Calculated properties

With r2SCAN+rVV10, we obtain for a surface Si atom (bonded to O and 2 C, and to O of the adsorbate; 1.4 Å below the adsorbate-free surface's top heavy atom) beside reacted RuO4 (turned into CH3O4Ru (with CH3 from the slab, on Si)) on (101) face of alpha-cristobalite SiO2 with 2.4 O-bound trimethylsilyl groups and 2.4 OH groups per square nanometre (adsorbed at an areal density of 0.61/nm²) (remark: one of several forms of this termination; other products may be lower) a bond length Si-O of 1.65 Å, a shortest bond length Si-C of 1.85 Å, a longest bond length Si-C of 1.86 Å and a bond length Si-O (to the adsorbate) of 1.66 Å. With r2SCAN+rVV10, we obtain for a surface Si atom (bonded to O and 2 Si, and to N of the adsorbate; 1.4 Å below the adsorbate-free surface's top heavy atom) beside reacted Sn(NMe2)4 (split into C6H19N3Sn (with H from the slab, on Si) and C2H6N (on Si)) on OH- and H-passivated Si(100)-2×1 (one of each per dimer, OH lining one side of the row and H the other) (adsorbed at an areal density of 0.85/nm²) (remark: other products may be lower) a bond length Si-O of 1.66 Å, a shortest bond length Si-Si of 2.36 Å, a longest bond length Si-Si of 2.37 Å and a bond length Si-N (to the adsorbate) of 1.75 Å.